DFT results

Ge₇S₂SeTe₄ in #8, neutral germanium-site vacancy (site 6 of 7), 42-atom cell, from the pure elements by LDA (remark: doubtful: it includes the strain energy of another functional's geometry) => E_form 0.82 eV
ZrTiAl2Sb2 in F222, neutral Ti-on-Sb antisite, 36-atom cell, from the pure elements by r²SCAN (remark: doubtful: it includes the strain energy of another functional's geometry) => E_form 0.51 eV
NbTi3Si4 in Pmmm, neutral Si vacancy (site 2 of 2), 32-atom cell, from the pure elements by GGA-PBE => E_form 2.01 eV
MgZn5Se6 in Pmm2, neutral Zn vacancy (site 1 of 3), 24-atom cell, from the pure elements by revPBE+D3 (remark: doubtful: it includes the strain energy of another functional's geometry) => E_form 3.55 eV
ordered Ge₀.₇₅Si₀.₂₅ in #160, neutral silicon self-interstitial, 28-atom cell, Ge-rich by PET-OMAD-S (machine-learned potential) => E_form 2.97 eV
ordered Sn₀.₇₅Si₀.₂₅O₂ in #12, neutral oxygen-site vacancy (next to 1 Si), 36-atom cell, from the pure elements by GGA-PBE => E_form 3.63 eV
WSTe in P-6m2, neutral W-on-Te antisite (site 2 of 2), 36-atom cell, from the pure elements by MACE-MPA-0 (machine-learned potential) (remark: doubtful: it includes the strain energy of another functional's geometry) => E_form 3.20 eV
ordered Hf₀.₇₅Zr₀.₂₅C in #47, neutral hafnium-site vacancy (site 1 of 2), 32-atom cell, from the pure elements by r²SCAN+rVV10 => E_form 9.73 eV
ordered Sn₀.₂Si₀.₈C in #160, neutral carbon-site vacancy (site 2 of 5), 40-atom cell, from the pure elements by PET-OMat-S+D3(BJ) (machine-learned potential) => E_form -0.50 eV
BaPtP in P213, neutral C interstitial, 24-atom cell, from the pure elements by GGA-PBE => E_form 2.55 eV
NaMgAs in #129, neutral magnesium-site vacancy, 48-atom cell, from the pure elements by r²SCAN+D3(BJ) (remark: doubtful: it includes the strain energy of another functional's geometry) => E_form 3.57 eV
4H-germanium, neutral germanium self-interstitial, 32-atom cell, from the pure elements by Tersoff (force field) => E_form 3.92 eV